DFT results

r2SCAN meta-GGA gives intermetallic Sc3Pt2In (P4/mmm) a ρλ along the c-axis of 12.73 10⁻¹⁶ Ω m².
r2SCAN meta-GGA predicts that intermetallic HfAgZn (P4/nmm) has a ρλ along the c-axis of 14.97 10⁻¹⁶ Ω m².
DFT (PBEsol) predicts that AlB2-type NbB2 (P6/mmm) has a ρλ along the c-axis of 5.831 10⁻¹⁶ Ω m².
r2SCAN meta-GGA gives intermetallic YScAu2Ga2 (P-3m1) a ρλ along the c-axis of 16.87 10⁻¹⁶ Ω m².
DFT (PBEsol) predicts that PdPtGe (palladium platinum germanide) (P4/nmm) has a ρλ along the c-axis of 58.04 10⁻¹⁶ Ω m².
r2SCAN meta-GGA gives intermetallic SrMgCu2 (R3m) (keeping the SrMgZn2 lattice) a ρλ along the c-axis of 22.81 10⁻¹⁶ Ω m².
r2SCAN meta-GGA gives W2LaSi2C (P4/mmm) a ρλ along the c-axis of 20.46 10⁻¹⁶ Ω m².
DFT (PBEsol) predicts that intermetallic Mg5Ag (R32) (keeping the Mg5In lattice) has a ρλ along the c-axis of 11.00 10⁻¹⁶ Ω m².
r2SCAN meta-GGA gives intermetallic SrZn2InGa (I4mm) a ρλ along the c-axis of 13.13 10⁻¹⁶ Ω m².
DFT (PBEsol) gives MgCd (P4/mmm) (on the lattice of PdCd) a ρλ along the c-axis of 7.494 10⁻¹⁶ Ω m².
DFT (PBEsol) predicts that intermetallic CaZr2Ag2 (I4/mmm) (keeping the CaZr2Pt2 lattice) has a ρλ along the c-axis of 9.790 10⁻¹⁶ Ω m².
r2SCAN meta-GGA gives Ti2Se (P4/nmm) (on the lattice of Zr2Se) a ρλ along the c-axis of 1084 10⁻¹⁶ Ω m².
r2SCAN meta-GGA predicts that intermetallic Zr2Mo (P-3m1) (keeping the Ta2Mo lattice) has a ρλ along the c-axis of 7.080 10⁻¹⁶ Ω m².
r2SCAN meta-GGA predicts that intermetallic MgLaAgAu (R3m) (remark: doubtful) has a ρλ along the c-axis of 19.60 10⁻¹⁶ Ω m².
optB86b-vdW predicts that intermetallic IrPt (P4/mmm) has a ρλ along the c-axis of 3.578 10⁻¹⁶ Ω m².
DFT (PBEsol) predicts that intermetallic BaPt2Ga2 (I4/mmm) (keeping the BaAu2Ga2 lattice) has a ρλ along the c-axis of 27.70 10⁻¹⁶ Ω m².
DFT (PBEsol) gives ScTa2Ru3 (P4/mmm) (on the lattice of LaTa2Ru3) a ρλ along the c-axis of 7.935 10⁻¹⁶ Ω m².
DFT (PBEsol) gives AlLaZnIn2 (I-4m2) a ρλ along the c-axis of 27.57 10⁻¹⁶ Ω m².
DFT (PBEsol) predicts that In (R-3m) has a ρλ along the c-axis of 6.769 10⁻¹⁶ Ω m² and a relative energy vs. the I4/mmm polymorph of 10.28 meV per atom.
r2SCAN meta-GGA predicts that ScHf2N3 (scandium hafnium nitride) (P-3m1) has a ρλ along the c-axis of 11.70 10⁻¹⁶ Ω m².
r2SCAN meta-GGA predicts that ZrIr2Li (P4/mmm) (on the lattice of ZrIr2Zn) has a ρλ along the c-axis of 21.29 10⁻¹⁶ Ω m².
r2SCAN meta-GGA predicts that CaTaGe (calcium tantalum germanide) (P4/nmm) has a ρλ along the c-axis of 54.51 10⁻¹⁶ Ω m².
DFT (PBEsol) gives intermetallic CaAu2GaAl (I-4m2) (keeping the CaZn2GaAl lattice) a ρλ along the c-axis of 12.41 10⁻¹⁶ Ω m².
DFT (PBEsol) gives intermetallic Ti2Al (I4/mcm) a ρλ along the c-axis of 9.229 10⁻¹⁶ Ω m².